First-principles data

DFT-HSE06 run on sodium protactinium molybdenum oxide Na2PaMoO6 (space group No. 12) finished: calculated band-gap energy = 1.69 eV
DFT-r2SCAN run on La-Zn-Ga compound La2Zn3Ga5 (space group No. 72) finished: Zn–Ga nearest-neighbor distance = 2.46 angstrom, La–Ga nearest-neighbor distance = 3.25 angstrom
DFT-r2SCAN run on Ti5Si2P (space group No. 140) finished: mean interband ε″ (800–2500 nm) = 32
DFT-r2SCAN run on RaAm(PO4)2 (space group No. 15) finished: net magnetic moment μ = 0.42 Bohr magnetons per atom
DFT-r2SCAN run on Ni-Cu compound Ni7Cu (space group No. 225) finished: number of 3d electrons per nickel atom in filled states = 8.8, occupied Ni 3d band center relative to the Fermi level = -2.20 eV, number of 3d electrons per copper atom in filled states = 9.7, occupied Cu 3d band center relative to the Fermi level = -3.06 eV
DFT-r2SCAN run on Y-Pd-Ga compound YPd5Ga2 (space group No. 71) finished: ρ × λ (worst axis) = 21.7 ×10⁻¹⁶ Ω m²
r2SCAN+rVV10 shifted to the HSE06 gap run on NaSrScCl6 (space group P-31c) finished: n(0) = 1.70, electronic part of the relative permittivity (ε_el) = 2.90, refractive index at 589 nm = 1.73, birefringence in the long-wavelength limit = 0.019, Δn at 589 nm = 0.019, ν_d = 37
DFT-r2SCAN run on Mg-Zn-Ga compound MgZn4Ga4 (space group No. 139) finished: wavelength of the reflectance dip = 650 nm, R_min at the reflectivity dip = 82 %